Simulation summary

one-shot HSE06 on r2SCAN+rVV10 orbitals and geometries gives a free-standing (111) film of 6 cation layers cut from polar orthorhombic (Pca21) Hf0.5Zr0.5O2 (polar axis c, Hf and Zr in alternate planes, with 1 × (OH⁻ added on the positive face and H⁺ added on the negative face), doped with 1 Sr for Hf and 1 O vacancy per 45 Å² cell, dopants in the outermost cation layer at the polarization's positive face) (remark: the same calculation in r2SCAN+rVV10 missed its lab check; includes a lasting rearrangement of the host; the doped film is only metastable with the dopants in the middle; includes a rearrangement of a face with the dopants in the middle) a ΔE_seg from the slab center, negative if favorable of -2.905 eV per Sr.

one-shot HSE06 on r2SCAN+rVV10 orbitals and geometries gives an isolated slab with 6 metal-atom layers built from bulk P21/c ZrO2 in the (111) orientation (clean film with 1 Sr on the Zr sublattice and 1 O vacancy per cell (A = 49 Å²), Sr in the cation layer nearest the vacuum) (remark: the same calculation in r2SCAN+rVV10 missed its lab check) a ΔE_seg from the slab center, negative if favorable of -2.005 eV per Sr.